Calculated properties

formula, system, functional, remark, result
hydroxylated α-cristobalite SiO2(101) with 4.9 single silanols per nm², "etch step (*O)3Si(OH) + HF(g) + HF(g) → (*O)3SiF + HF(g) + H2O(g) (HF replacing OH, with a second HF as the proton's relay), 1.63 nm² surface cell", RPBE//r2SCAN+rVV10, not checked against measurements, "co-adsorption energy of both molecules before reaction (negative if bound) -0.68 eV; reaction energy (from the separated reactants to the separated products) -0.43 eV; reaction energy (from the separated reactants to the adsorbed products, before desorption) -1.15 eV; desorption energy of both gaseous products 0.72 eV"
"Si(110), with one H on each top Si atom", "etch step (*Si)(*SiH)2SiH + H2O(g) + H2O(g) → (*Si)(*SiH)SiH(OH) + *SiH2 + H2O(g) (H2O breaking the Si-Si chain bond, with a second H2O as the proton's relay), 1.25 nm² cell", r2SCAN+rVV10, not checked against measurements, "co-adsorption energy of both molecules before reaction (negative if bound) -0.53 eV; reaction energy (from the separated reactants to the separated products) 0.21 eV; reaction energy (from the separated reactants to the adsorbed products, before desorption) -0.14 eV; desorption energy of the gaseous product 0.35 eV"
β-Si3N4(0001) with 6.0 Si-H and 6.0 NH per nm², "etch step (*N)2(*NH)SiH + HF(g) + H2O(g) → (*N)2(*NH)SiF + H2(g) + H2O(g) (HF replacing H, with H2O as the proton's relay), 1.50 nm² cell", rev-vdW-DF2//r2SCAN+rVV10, not checked against measurements, "co-adsorption energy of both molecules before reaction (negative if bound) -0.90 eV; reaction energy (from the separated reactants to the separated products) -1.51 eV; reaction energy (from the separated reactants to the adsorbed products, before desorption) -1.84 eV; desorption energy of both gaseous products 0.33 eV"